Computed values

r2SCAN predicts that an In atom (bonded to 6 O; 2.84 Å from the defect) at an O vacancy holding two H (charge +2; as one H on metal and a hydroxyl; the missing O was bonded to 3 In and 1 Zn; nearest metals In at 2.1 Å, In at 2.1 Å, In at 2.6 Å, Zn at 2.7 Å and In at 3.6 Å) in amorphous In-Ga-Zn oxide (In:Ga:Zn = 5:1:3) (remark: such values missed their lab check, which had only other elements; a learned potential made the glass; includes a lasting rearrangement of the glass) has a quadrupole coupling C_Q of ¹¹⁵In of -194 MHz and a field-gradient asymmetry η of 0.37.
r2SCAN on HSE06 geometries gives a C substitutional on O (C_{O}) in cassiterite (SnO2) (charge -1, spin 1/2, about C2v symmetry, nucleus: C with 3 Sn at 2.06 to 2.08 Å, part of the defect and with the most spin) a net spin on the atom (in its Voronoi cell) of 0.885 electrons.
r2SCAN+rVV10 predicts that the etch step (*O)3Si(OH) + H3PO4(g) → (*O)2Si(OH)(OPO(OH)2) + *OH (H3PO4 breaking the Si-O back bond) on amorphous SiO2 surface with a coverage of 4.1 OH/nm² (at the Si that starts bonded to O at 1.59, O at 1.62, O at 1.64 and O at 1.65 Å, whose 1.65 Å bond breaks, 1.45 nm² cell) (remark: one patch of a glass that a learned potential made; one site of one small amorphous model; the surface is metastable, as it has a lower form) has a length of the new Si-O bond in the product of 1.65 Å and a length of the new O-H bond in the product of 0.99 Å.
RPBE ΔSCF on r2SCAN+rVV10 geometries predicts that a Cl atom (bonded to Al and 2 Ni of the surface) of reacted SnCl4 (split into Cl3Sn (on Al and Ni) and Cl (on Al and Ni)) on clean (110)-oriented NiAl surface (coverage 1.08 per nm²) (remark: not checked against measurements; other products may be lower) has a core-level Cl 2p3/2 binding-energy shift (relative to Cl bonded to Sn in gaseous SnCl4, after adding the adsorbate-free surface's work function) of -2.63 eV.
rev-vdW-DF2//r2SCAN+rVV10 predicts that the reaction Br* + H* → HBr (ligand's removal by adsorbed hydrogen; following HBr → Br* + H*) on bare Rh(111) facet (0.99 nm² cell) (remark: not checked against measurements; its electronic state is in doubt; r2SCAN+rVV10's magnetism here may be an artefact; the products lie above the transition state; the saddle covers only part of the step) has an activation barrier of 0.15 eV and an overall barrier (largest rise from any state to a later one, desorption included) of 2.22 eV.
r2SCAN predicts that an O atom (bonded to 1 In, 1 Ga and 2 Zn; 3.71 Å from the defect) at an O vacancy holding one H (charge +1; as H on metal; the missing O was bonded to 1 In, 1 Ga and 2 Zn; nearest metals Ga at 1.8 Å, Zn at 1.9 Å, In at 2.4 Å, Zn at 2.6 Å and Ga at 3.6 Å) in In-Ga-Zn oxide (amorphous, 1:3:2 metal atomic ratio) (remark: not checked against measurements; a learned potential made the glass; without the cell's charged background, about 0.2 eV higher per unit of positive charge; with the core hole its sign may differ) has an initial-state O 1s binding-energy shift (relative to its element's mean in the defect-free film) of 0.40 eV and an initial-state O 1s binding-energy shift (relative to the same atom without the defect) of 0.14 eV.
B2GP-PLYP-D3(BJ)//ωB97X-D3(BJ) predicts that the EI fragmentation Pt(C2H4)(CO)2 + e⁻ → [C2H4]⁺ + Pt(CO)2 + 2e⁻ (gas phase) (remark: not checked against measurements) has a thermochemical threshold energy at 0 K of 11.42 eV.
scalar-relativistic r2SCAN gives an isolated pair of neutral Ti and I atoms (lowest electronic state found, positive if the I end is positive) a dipole moment (0.25 Å apart) of 1.05 D, a dipole moment (0.3 Å apart) of 0.87 D, a dipole moment (0.35 Å apart) of 1.49 D, a dipole moment (0.4 Å apart) of -1.18 D, a dipole moment (0.45 Å apart) of -2.21 D and a dipole moment (0.5 Å apart) of -1.41 D.